amorphous Y0.9Al0.1O1.5 on GaN / dielectric-dependent PBE0 (remark: a learned potential made the glass) / calculated Eg,ins 5.843 eV
Pt2Ga3 on InGaP2(001) / r²SCAN / areal energy density of the interface 0.86 J/m²
tetragonal PbTiO3(100) on top of rhombohedral Bi2GeTe4(0001) / r2SCAN+rVV10 / work of separation 0.38 J/m² / minimum atom–atom distance between film and substrate 3.24 angstrom / interface dipole potential 0.30 eV
fluorite-type NiSi2(111) on top of tetragonal AlGaAs2(112) [zincblende (110)] / r2SCAN+rVV10 (remark: this method failed a lab check: work of separation) / work of separation 1.26 J/m²
hexagonal ZnO(11-20) on top of orthorhombic Ta3N5(110) / r2SCAN+rVV10 / work of separation 1.61 J/m² / minimum atom–atom distance between film and substrate 1.97 angstrom / interface dipole potential 0.19 eV
Na(110) bonded to Al-terminated V2AlC(0001) (211 MAX type) / r2SCAN+rVV10 / work of separation 1.00 J/m² / work of adhesion Wad (at most 2γ_metal) 0.53 J/m² / contact angle θ 0 deg / equilibrium interface separation deq 2.79 angstrom
PtSi on Si(001), with segregated Er / r²SCAN / areal energy density of the interface 0.24 J/m²
Ni(111) bonded to TiSi(210) (FeB type) / r2SCAN+rVV10 / equilibrium interface separation deq 1.64 angstrom
largely disordered Tl3Nb on amorphous HfO2 with 2 O/nm² between them / r²SCAN (remark: a learned potential made the glass; this method failed its lab check) / effective work function (EWF) 4.270 eV
Mg2La/AlGaN2(0001) Schottky junction / r²SCAN / areal energy density of the interface 0.16 J/m²
rhombohedral HgIn(01-12) on top of rhombohedral RbDyS2(10-14) / r2SCAN+rVV10 (remark: this method failed a lab check: work of separation) / work of separation 0.52 J/m²
a-Ga0.6Al0.4O1.5/InP heterojunction / dielectric-dependent PBE0 (remark: a learned potential made the glass; this method failed its lab check) / calculated Eg,ins 5.384 eV
tetragonal Ta5Si3(211)/rhombohedral YOF(0001) stack / r2SCAN+rVV10 with HSE06 band edges (remark: this method failed a lab check: a barrier's change between two metals on one substrate) / Schottky barrier height for electrons 2.14 eV / Schottky barrier height for holes 4.52 eV
interface of Si0.4375Ge0.5625 with Si0.90625Ge0.0625Sn0.03125 on a (001) Si0.25Ge0.75 substrate / HSE06 + SOC / CBO (second layer − the first layer) -0.379 eV / VBO (first layer − the second layer) 0.206 eV / calculated energy gap of the first layer 0.855 eV / calculated energy gap of the second layer 0.682 eV
tetragonal AlInP2(001) [zincblende (100)] with a tetragonal ZnSnAs2(100) overlayer, coincidence cell 4 / r2SCAN+rVV10 with HSE06 band edges (remark: not checked against measurements) / VBO (film − the substrate) 0.84 eV / CBO (film − the substrate) -0.70 eV
rhombohedral Ga2O3(01-12) with a rhombohedral ZnPdF6(01-12) overlayer / r2SCAN+rVV10 with HSE06 band edges / VBO (film − the substrate) -0.60 eV / CBO (film − the substrate) -1.33 eV